Calculated properties

r2SCAN+rVV10 gives ZnHg2F8 (space group #2) an in-plane me* of 1.6 m₀, a DOS effective mass md* of the conduction band of 4.1 m₀, a 300 K effective density of conduction-band states NC of 2.1e+20 cm⁻³, an energy offset of the next same-spin conduction band of 0.14 eV, an effective hole mass of 4.8 m₀ and an in-plane hole effective mass of 3.3 m₀. r2SCAN+rVV10 predicts that PuO5N (space group #44) has an in-plane me* of 3.7 m₀, a DOS effective mass md* of the conduction band of 4.1 m₀, a 300 K effective density of conduction-band states NC of 2.1e+20 cm⁻³, an energy offset of the next same-spin conduction band of 0.07 eV and an energy separation to the next valence band of the same spin of 0.01 eV.